When Mn₆Co₅Rh (space group Immm, No. 71) is calculated with r2SCAN meta-GGA, the net magnetic moment is 2.04 μB per atom.